Computed values

Calculations on triclinic CsSbO(OH)4 (P-1) with hybrid DFT (HSE06) yield a calculated bandgap energy of 5.40 eV.

With hybrid DFT (HSE06), we obtain for trigonal ScAlTeO6 (P312) a calculated bandgap energy of 5.30 eV.